crystal; system; functional; remark; result
amorphous InGaZnO4 cooled from the melt at 270 K/ps; "O atom (bonded to 2 In, 1 Ga and 1 Zn; to 2 In and 1 Zn without the defect; 3.31 Å from the defect) at interstitial H (charge -1; as a hydroxyl; nearest metals Zn at 2.4 Å, Zn at 2.4 Å, In at 2.5 Å, Ga at 2.6 Å and In at 2.6 Å)"; r²SCAN; "not checked against measurements; a learned potential made the glass; metals trap two of the electrons, and in HSE06 such forms are almost never as stable as charge +1; without the cell's charged background, about 0.2 eV higher per unit of positive charge; with the core hole its sign may differ"; "initial-state oxygen 1s core-electron binding energy minus its mean value in the film without defects 0.27 eV; change in the atom's initial-state O 1s binding energy on introducing the defect 0.39 eV"
clean monoclinic HfO2(-111) surface; "band of the antisymmetric Hf-O stretch of O bonded to three Hf (mixed with the skeletal bend at Hf bonded to seven O; one mode per cell) at the reacting site after the step HfCl4 → HfCl3* + Cl*, 1.3 nm² cell"; GGA-PBEsol; "such values missed their lab check in r2SCAN+rVV10; the product may have lower forms"; harmonic vibrational wavenumber ν̃ 681 cm^-1